Task: estimate the r²SCAN result for NaCdSb (P-43m).
Answer: magnetization M 0.00 Bohr magnetons per atom

Task: estimate the r²SCAN+U result for β-tungsten(VI) oxide (Pbcn).
Answer: magnetization M 0.00 Bohr magnetons per atom

Task: estimate the r²SCAN result for Sr3LaTiNb3O12 (R-3m).
Answer: magnetization M 0.00 Bohr magnetons per atom

Task: estimate the r²SCAN result for CaZn2Ge2 (I4/mmm).
Answer: magnetization M 0.00 Bohr magnetons per atom

Task: estimate the r²SCAN result for NaLiYScSeS3 (R-3m).
Answer: magnetization M 0.00 Bohr magnetons per atom

Q: What does r²SCAN give for Au5CdSi (Cmcm)?
A: The magnetization M is 0.00 Bohr magnetons per atom.

Q: What does vdW-DF-cx give for BiGeSbO6 (P312)?
A: The magnetization M is 0.00 Bohr magnetons per atom.

Task: estimate the r²SCAN+rVV10 result for CsInSb4 (C2/c).
Answer: magnetization M 0.00 Bohr magnetons per atom

Task: estimate the r²SCAN result for YBiHf2O7 (Cc).
Answer: magnetization M 0.00 Bohr magnetons per atom

Task: estimate the r²SCAN+rVV10 result for CaSO4 (I-42m).
Answer: magnetization M 0.00 Bohr magnetons per atom

Task: estimate the r²SCAN+rVV10 result for ZnBe4Te5 (I-4m2).
Answer: magnetization M 0.00 Bohr magnetons per atom

Task: estimate the r²SCAN result for Sc6N7 (P-3m1).
Answer: magnetization M 0.00 Bohr magnetons per atom

Task: estimate the r²SCAN+rVV10 result for Ta2W3Ge2Si8 (C2).
Answer: magnetization M 0.00 Bohr magnetons per atom

Task: estimate the r²SCAN+rVV10 result for Zn2GeSiAs4 (I-42m).
Answer: magnetization M 0.00 Bohr magnetons per atom

Task: estimate the r²SCAN result for In2Bi3 (I-43d).
Answer: magnetization M 0.00 Bohr magnetons per atom

Q: What does r²SCAN give for BeTa2SiO8 (I-4m2)?
A: The magnetization M is 0.00 Bohr magnetons per atom.

Task: estimate the r²SCAN+rVV10 result for Zn2InPS2 (P3m1).
Answer: magnetization M 0.00 Bohr magnetons per atom

Q: What does optB86b-vdW give for Ba8Pt3Cu (R-3m)?
A: The magnetization M is 0.00 Bohr magnetons per atom.

Task: estimate the r²SCAN+rVV10 result for rhombohedral CsGeCl3 (R3m).
Answer: magnetization M 0.00 Bohr magnetons per atom

Task: estimate the r²SCAN result for Gd2YH3O3 (Imm2).
Answer: magnetization M 0.00 Bohr magnetons per atom

Q: What does r²SCAN give for WRe (P4/nmm)?
A: The magnetization M is 0.00 Bohr magnetons per atom.

Q: What does r²SCAN give for barium orthotellurate (P21/c)?
A: The magnetization M is 0.00 Bohr magnetons per atom.

Q: What does r²SCAN+U give for Na2CuZrO4 (C2/m)?
A: The magnetization M is 0.00 Bohr magnetons per atom.

Task: estimate the r²SCAN result for Ti3In (Pm-3n) (remark: the magnetic order is undecided).
Answer: magnetization M 0.00 Bohr magnetons per atom

Task: estimate the r²SCAN result for LaFeC (P42/mmc).
Answer: magnetization M 0.00 Bohr magnetons per atom

Task: estimate the r²SCAN result for RbTlNb2Mo2O12 (R3m).
Answer: magnetization M 0.00 Bohr magnetons per atom

Q: What does r²SCAN give for ScMoN2 (P63/mmc)?
A: The magnetization M is 0.00 Bohr magnetons per atom.

Task: estimate the r²SCAN+rVV10 result for RhHg3 (Cmmm).
Answer: magnetization M 0.00 Bohr magnetons per atom

Task: estimate the r²SCAN result for Pd16B3 (C2/c).
Answer: magnetization M 0.00 Bohr magnetons per atom

Q: What does HSE06 give for ordered Sn0.1Ge0.4Si0.5 (I-4)?
A: The magnetization M is 0.00 Bohr magnetons per atom.

Task: estimate the r²SCAN+rVV10 result for KMgSb (P4/nmm).
Answer: magnetization M 0.00 Bohr magnetons per atom

Q: What does r²SCAN give for ScZrGeTe (R3m)?
A: The magnetization M is 0.00 Bohr magnetons per atom.